Calculated properties

- AuCuGeS₄Zn (I4̄, no. 82): DFT-HSE06 (remark: doubtful: the cell and its end members may not have kept one structure) enthalpy of mixing ΔH_mix from the I4̄ end members Cu₂ZnGeS₄ and Au₂ZnGeS₄ 10.49 meV/atom